PBEsol run on VRuSi in P31m (remark: doubtful: the average over energy may be far from the value at the Fermi level itself, and can even change the other way) finished: density of states within about 0.2 eV of the Fermi level = 1.089 states/eV per atom
PBE run on Co2PBi in P-6m2, No. 187, at the lattice parameters of Co2PSb finished: density of states within about 0.2 eV of the Fermi level = 0.677 states/eV per atom, mean Fermi velocity = 4.385 10⁵ m/s
r²SCAN+SOC run on MoSiC2 in P3m1, No. 156, under biaxial strain of +3% in the (10-10) plane (remark: doubtful: the average over energy may be far from the value at the Fermi level itself, and can even change the other way) finished: density of states within about 0.2 eV of the Fermi level = 0.288 states/eV per atom
PBE run on RuFeNiAl in F-43m, +1.6% uniaxial strain along [111], other dimensions held finished: density of states within about 0.2 eV of the Fermi level = 0.804 states/eV per atom, mean Fermi velocity = 2.362 10⁵ m/s, spin polarisation near the Fermi level = -63.60 %, largest spin moment on one atom = 2.940 μB, energy relative to the unstrained cell = 3.163 meV/atom, uniaxial stress, positive in tension = 5.192 GPa
PBEsol run on Ru3NiCuAl3 in Amm2, No. 38, +1% (001) biaxial strain, out-of-plane dimension fixed finished: density of states within about 0.2 eV of the Fermi level = 0.961 states/eV per atom, energy relative to the unstrained cell = 3.981 meV/atom, mean in-plane stress, positive in tension = 4.785 GPa
rSCAN run on VPtSi in F-43m, No. 216, at the lattice parameters of VCoSi finished: density of states within about 0.2 eV of the Fermi level = 0.502 states/eV per atom, mean Fermi velocity = 2.583 10⁵ m/s, spin polarisation near the Fermi level = 84.43 %, largest spin moment on one atom = 0.920 μB
SCAN run on PdNi3SiGe3 in Pm, No. 6 finished: density of states within about 0.2 eV of the Fermi level = 0.291 states/eV per atom
r²SCAN run on NiCoIn in P63/mmc, No. 194 finished: density of states within about 0.2 eV of the Fermi level = 1.068 states/eV per atom, spin polarisation near the Fermi level = -60.93 %, largest spin moment on one atom = 1.532 μB